DFT results

PtNiCu6 [#123]
functional: GGA-PBEsol
average volume per atom: 11.6 A^3/atom

PtGe [#119]
functional: GGA-PBEsol
electronic DOS in a window of about ±0.2 eV centered on the Fermi energy: 0.502 states/eV per atom

Re2RuB2 [P4/mbm]
functional: GGA-PBEsol
E_form: -0.15 eV per atom

SnGe3Si2N8 [Pm], +3% biaxial strain in the (001) plane, other dimensions held
functional: GGA-PBEsol
strain-induced change in total energy: 26.85 meV atom⁻¹
⟨σ∥⟩ (tension positive): 11.25 GPa

Fe3Ni3Se8 [#12]
functional: LDA
average volume per atom: 15.2 A^3/atom

GaAlO3 [#8], -1.5% isotropic strain within the (100) plane
functional: GGA-PBEsol
average volume per atom: 9.9 A^3/atom

Sc2Ge2Te5 [#164], +1.5% biaxial strain in (0001), no Poisson relaxation
functional: LDA
calculated Eg (direct): 0.688 eV

Al2CS [#160], -1% [1-100] uniaxial strain
functional: GGA-PBE
lowest zone-center optical phonon frequency (negative if imaginary): 144.2 cm-1

LaLuAl2O6 [#51], Pmma ordered phase, 67% dissimilar pairs
functional: PBE+D3(BJ)
remark: doubtful
directional harmonic mean hole mass ⟨1/mh*⟩⁻¹: 1.473 m_e

TaNbN2 [P4/mmm]
functional: GGA-PBEsol
E_form: -1.14 eV per atom

Cs2Pb2Cl3Br3 [#115], +1% isotropic strain within the (001) plane
functional: GGA-PBE
effective mass of electrons: 0.26 m_e

ordered W0.5Mo0.5Se2, free-standing 2D crystal, both in-plane lattice constants changed by -1.6%
functional: HSE06@PBE
calculated Eg (direct): 2.037 eV

CoAu2Cu [#12], under +4.5% shear between [100] and [010]
functional: GGA-PBEsol
electronic DOS in a window of about ±0.2 eV centered on the Fermi energy: 1.012 states/eV per atom
mean carrier speed at the Fermi energy: 2.632 10⁵ m/s
spin polarization around the Fermi energy: -72.30 %
maximum spin magnetic moment on a single atom: 1.724 Bohr magnetons
strain-induced change in total energy: 4.210 meV atom⁻¹
shear component of the stress tensor: 2.035 GPa

HgBr2, free-standing 2D crystal
functional: GGA-PBEsol
remark: doubtful
directional harmonic mean hole mass ⟨1/mh*⟩⁻¹: 1.075 m_e

Ag2ZnSnTe4 [#40]
functional: SevenNet-0 (machine-learned potential)
isotropic shear modulus μ (Hill approximation): 6.39 GPa
polycrystalline Young's modulus (Hill): 18.05 GPa
maximum zone-centre phonon frequency ω_max of the modelled cell: 176.7 cm-1
configurational energy (I-4 ordering taken as zero): 38.60 meV atom⁻¹
νH: 0.412
longitudinal wave speed cL in a polycrystal: 2.751 km s⁻¹

CdZnSiO4 [Imma]
functional: GGA-PBEsol
average volume per atom: 10.7 A^3/atom

MnFeNi6 [P4/mmm], -0.5% biaxial strain in the (001) plane
functional: GGA-PBEsol
electronic DOS in a window of about ±0.2 eV centered on the Fermi energy: 0.783 states/eV per atom
spin polarization around the Fermi energy: -30.30 %
maximum spin magnetic moment on a single atom: 3.218 Bohr magnetons
strain-induced change in total energy: 0.532 meV atom⁻¹
⟨σ∥⟩ (tension positive): -1.446 GPa

AgInS2 [#39]
functional: PET-OMAD-S (machine-learned potential)
E_form: -0.39 eV per atom

Zr4Cr3N7 [#12]
functional: GGA-PBEsol
E_form: -1.30 eV per atom

AgCu2Ga [#123]
functional: GGA-PBEsol
electronic DOS in a window of about ±0.2 eV centered on the Fermi energy: 0.266 states/eV per atom
mean carrier speed at the Fermi energy: 10.59 10⁵ m/s

Fe3CoNi8 [#10], +0.75% [001] uniaxial strain
functional: MACE-MPA-0 (machine-learned potential)
average volume per atom: 11.2 A^3/atom

Ba2ZrTe4 [#139], -0.8% isotropic strain within the (001) plane
functional: GGA-PBEsol
lattice constant a: 5.460 Å
unit cell dimension c: 17.37 Å
mass density: 5.618 g cm⁻³
average nearest-neighbour interatomic distance: 2.961 Å
shortest Zr–neighbor distance in the first coordination shell: 2.730 Å
first-shell Zr bond distance (max.): 2.913 Å

ordered CsBr0.5I0.5 [#123], -1.5% biaxial strain in (001), no Poisson relaxation
functional: MACE-MPA-0 (machine-learned potential)
strain-induced change in total energy: 1.840 meV atom⁻¹
⟨σ∥⟩ (tension positive): -0.441 GPa

SnPb7 [Pmm2]
functional: LDA
electronic DOS in a window of about ±0.2 eV centered on the Fermi energy: 0.182 states/eV per atom